{"formula": "ilmenite SnCdO3", "xc": "r2SCAN+D3(BJ)-ATM", "orientationally averaged electronic relative permittivity εr,∞": 4.314, "polarization-averaged long-wavelength refractive index": 2.077}
{"formula": "ordered Al0.5Ga0.5TaO4", "sg": "Cm, No. 8", "xc": "r2SCAN+D3(BJ)", "orientationally averaged electronic relative permittivity εr,∞": 3.795, "polarization-averaged long-wavelength refractive index": 1.948}
{"formula": "cubic perovskite MgRbCl3", "case": "-0.5% biaxial strain in the (110) plane", "xc": "AK13", "orientationally averaged electronic relative permittivity εr,∞": 2.390, "polarization-averaged long-wavelength refractive index": 1.546}
{"formula": "ZnLiAs", "sg": "P63/mmc, No. 194", "xc": "DFT-PBEsol", "remark": "doubtful", "orientationally averaged electronic relative permittivity εr,∞": 16.07, "polarization-averaged long-wavelength refractive index": 4.009}
{"formula": "AsSeI", "sg": "P3m1, No. 156", "xc": "HLE16", "orientationally averaged electronic relative permittivity εr,∞": 11.85, "polarization-averaged long-wavelength refractive index": 3.442}
{"formula": "InBiTa2O8", "sg": "P-1", "xc": "DFT-r2SCAN", "orientationally averaged electronic relative permittivity εr,∞": 5.249, "polarization-averaged long-wavelength refractive index": 2.291}
{"formula": "GaPOSe3", "sg": "P1, No. 1", "xc": "DFT-r2SCAN", "orientationally averaged electronic relative permittivity εr,∞": 5.285, "polarization-averaged long-wavelength refractive index": 2.299}
{"formula": "NaGaGeS4", "sg": "I-4", "xc": "DFT-r2SCAN", "orientationally averaged electronic relative permittivity εr,∞": 4.506, "polarization-averaged long-wavelength refractive index": 2.123, "linear birefringence (e-ray index minus o-ray index)": -0.020}
{"formula": "InHF2", "sg": "C2/m, No. 12", "xc": "DFT-PBEsol", "orientationally averaged electronic relative permittivity εr,∞": 2.891, "polarization-averaged long-wavelength refractive index": 1.700}
{"formula": "InAuS2", "sg": "R-3m, No. 166", "xc": "DFT-PBEsol", "remark": "doubtful", "orientationally averaged electronic relative permittivity εr,∞": 7.838, "polarization-averaged long-wavelength refractive index": 2.800}
{"formula": "Sc2S2O6ClF", "sg": "Pm, No. 6", "xc": "DFT-PBEsol", "orientationally averaged electronic relative permittivity εr,∞": 3.243, "polarization-averaged long-wavelength refractive index": 1.801}
{"formula": "α-RbN3", "sg": "I4/mcm, No. 140", "xc": "r2SCAN+D3(BJ)", "orientationally averaged electronic relative permittivity εr,∞": 2.493, "polarization-averaged long-wavelength refractive index": 1.579, "linear birefringence (e-ray index minus o-ray index)": -0.200}
{"formula": "ordered Rb0.5Na0.5Mg0.75Zn0.25As", "sg": "Fmm2, No. 42", "xc": "DFT-PBEsol", "remark": "doubtful", "orientationally averaged electronic relative permittivity εr,∞": 8.390, "polarization-averaged long-wavelength refractive index": 2.897}
{"formula": "RbLiCdO2", "sg": "C2/m", "case": "+3% biaxial strain in the (001) plane", "xc": "DFT-PBEsol", "remark": "doubtful", "orientationally averaged electronic relative permittivity εr,∞": 3.986, "polarization-averaged long-wavelength refractive index": 1.996}
{"formula": "Ba4PI2Br3", "sg": "Cm", "xc": "DFT-r2SCAN", "orientationally averaged electronic relative permittivity εr,∞": 3.728, "polarization-averaged long-wavelength refractive index": 1.931}
{"formula": "WYN3", "sg": "Cmcm, No. 63", "xc": "HLE16", "remark": "doubtful", "orientationally averaged electronic relative permittivity εr,∞": 7.804, "polarization-averaged long-wavelength refractive index": 2.793}